(001)-oriented AlAs3Sc2 surface (Immm), 5.7 Å film
functional: PET-OMat-S (machine-learned potential)
surface energy σ: 1.19 J/m^2

(11-20)-oriented SSeZn2 surface (P3m1), 7.9 Å film
functional: PBE
surface energy σ: 0.28 J/m^2